Simulation summary

r2SCAN+rVV10 predicts that the etch step (*N)2(*NH)GeF + H2O(g) → (*N)2GeF(OH)···*NH2 (H2O adding across the Ge-N back bond (to *NH); Ge in place of the reacting Si atom) on β-Si₃N₄(0001) with a mixed termination of 6.0 NH₂ nm⁻² and 6.0 NH nm⁻² (1.50 nm² supercell) (remark: this method missed its lab check on barriers) has an E_act (adsorbed reactants → TS) of 1.28 eV, a barrier height relative to the separated reactants of 0.79 eV and an energy barrier for the reverse reaction of 0.68 eV. HSE06 on r2SCAN geometries predicts that an In atom (neighbours O at 2.04, 2.07, 2.14, 2.16 and 2.30 Å; nearest metal Ga at 2.99 Å; 3.68 Å from the defect) at an O vacancy holding one H (charge 0; as H on metal; the missing O was bonded to 2 In and 1 Ga; nearest metals Ga at 1.7 Å, In at 2.7 Å, Zn at 3.3 Å, Ga at 3.3 Å and In at 3.4 Å) in low-density amorphous InGaZnO₄ (4.75 g/cm³) (remark: not checked against measurements; a learned potential made the glass; this method's Ga and In couplings were 30 to 70% too small in two measured radicals; the isotropic part lacks core polarization) has a ¹¹⁵In Fermi contact hyperfine coupling of 66.4 MHz, a ¹¹⁵In hyperfine interaction along the principal axis of weakest coupling of 64.6 MHz, a principal hyperfine parameter Aii of ¹¹⁵In (second largest in magnitude) of 65.1 MHz and a ¹¹⁵In hyperfine coupling tensor principal component (largest in magnitude) of 69.3 MHz.